Simulation summary

Task: estimate the DFT-PBEsol result for rhombohedral Mo2Cr3Fe (R-3m).
Answer: C33 449.7 GPa, C44 73.52 GPa, Poisson's ratio (Voigt–Reuss–Hill average) 0.353, longitudinal sound velocity vl (polycrystalline) 6.740 km s⁻¹, transverse sound velocity vt of the polycrystalline aggregate 3.210 km s⁻¹ and Debye characteristic temperature from elastic data 464.4 K

Q: What does rVV10 give for trigonal ordered Zr0.5Ti0.5SeTe (P3m1)?
A: The C33 is 39.52 GPa, the C44 is 11.47 GPa and the Poisson's ratio (Voigt–Reuss–Hill average) is 0.256.

Q: What does DFT-PBEsol give for tetragonal SrMgAuSi2 (I-4m2)?
A: The C33 is 151.5 GPa, the C44 is 61.39 GPa, the intraband plasma frequency ωp (isotropic average) is 4.496 eV, the in-plane Drude plasma frequency is 4.653 eV, the c-axis unscreened plasma energy is 4.164 eV and the direction-averaged ρλ is 19.92 10⁻¹⁶ Ω m².

Q: What does DFT-PBEsol give for tetragonal NbW4 (I4/m)?
A: The C33 is 505.3 GPa, the C44 is 124.9 GPa, the Poisson's ratio (Voigt–Reuss–Hill average) is 0.298, the longitudinal sound velocity vl (polycrystalline) is 5.256 km s⁻¹, the transverse sound velocity vt of the polycrystalline aggregate is 2.819 km s⁻¹ and the Debye characteristic temperature from elastic data is 372.0 K.

Q: What does DFT-PBEsol give for trigonal V2Ru (P-3m1)?
A: The C33 is 383.3 GPa, the C44 is 137.5 GPa, the intraband plasma frequency ωp (isotropic average) is 4.875 eV, the in-plane Drude plasma frequency is 4.717 eV, the c-axis unscreened plasma energy is 5.177 eV and the direction-averaged ρλ is 10.69 10⁻¹⁶ Ω m².

Q: What does DFT-HSE06 give for IrPtNi2Si2 (P4mm)?
A: The C33 is 416.4 GPa, the C44 is 94.96 GPa, the Poisson's ratio (Voigt–Reuss–Hill average) is 0.351, the longitudinal sound velocity vl (polycrystalline) is 5.370 km s⁻¹, the transverse sound velocity vt of the polycrystalline aggregate is 2.575 km s⁻¹ and the Debye characteristic temperature from elastic data is 373.6 K.

Task: estimate the DFT-PBEsol result for tetragonal Zr4PtCu (I422).
Answer: C33 191.8 GPa, C44 35.08 GPa, Poisson's ratio (Voigt–Reuss–Hill average) 0.394, longitudinal sound velocity vl (polycrystalline) 4.423 km s⁻¹, transverse sound velocity vt of the polycrystalline aggregate 1.849 km s⁻¹ and Debye characteristic temperature from elastic data 233.2 K

Q: What does DFT-PBEsol give for tetragonal Rh5Ru (P4/mmm)?
A: The C33 is 489.9 GPa, the C44 is 218.2 GPa, the intraband plasma frequency ωp (isotropic average) is 8.372 eV, the in-plane Drude plasma frequency is 8.812 eV, the c-axis unscreened plasma energy is 7.415 eV and the direction-averaged ρλ is 4.110 10⁻¹⁶ Ω m².

Task: estimate the DFT-PBEsol result for tetragonal ScLa2Ga3 (P4/mmm).
Answer: C33 101.3 GPa, C44 46.89 GPa, Poisson's ratio (Voigt–Reuss–Hill average) 0.289, longitudinal sound velocity vl (polycrystalline) 4.111 km s⁻¹, transverse sound velocity vt of the polycrystalline aggregate 2.240 km s⁻¹ and Debye characteristic temperature from elastic data 261.8 K

Q: What does DFT-PBEsol give for trigonal MgLaNi2P2 (P-3m1)?
A: The C33 is 138.5 GPa, the C44 is 70.25 GPa, the intraband plasma frequency ωp (isotropic average) is 3.955 eV, the in-plane Drude plasma frequency is 3.850 eV, the c-axis unscreened plasma energy is 4.157 eV and the direction-averaged ρλ is 14.84 10⁻¹⁶ Ω m².

Task: estimate the DFT-HSE06 result for YPd5Sb (P4/mmm).
Answer: C33 183.9 GPa, C44 64.08 GPa, Poisson's ratio (Voigt–Reuss–Hill average) 0.341, longitudinal sound velocity vl (polycrystalline) 4.474 km s⁻¹, transverse sound velocity vt of the polycrystalline aggregate 2.200 km s⁻¹ and Debye characteristic temperature from elastic data 280.7 K

Task: estimate the DFT-PBEsol result for BaLaIr2Ge2 (P4mm).
Answer: C33 44.33 GPa, C44 21.98 GPa, intraband plasma frequency ωp (isotropic average) 2.376 eV, in-plane Drude plasma frequency 2.437 eV, c-axis unscreened plasma energy 2.247 eV and direction-averaged ρλ 34.80 10⁻¹⁶ Ω m²